First-principles data

rev-vdW-DF2 predicts that CH3NCH adsorbed on Al/Ru-terminated RuAl(110) has a shortest C–Ru bond length between adsorbate and surface of 2.02 Å, a shortest N–Al bond length between adsorbate and surface of 1.95 Å, a shortest N–Ru bond length between adsorbate and surface of 2.21 Å, a d(C–H) in the adsorbate of 1.10 Å and a longest intra-adsorbate C-N bond length of 1.47 Å.
rev-vdW-DF2 predicts that CH2CH2I adsorbed on Ru(0001) precovered with 5.9 Cl per nm² (1.02 nm² cell) has a shortest C–Ru bond length between adsorbate and surface of 2.18 Å, a shortest I–Ru bond length between adsorbate and surface of 2.68 Å, a longest intra-adsorbate C-H bond length of 1.10 Å, a length of the C–C bond in the adsorbed state of 1.50 Å and a d(C–I) in the adsorbate of 2.21 Å.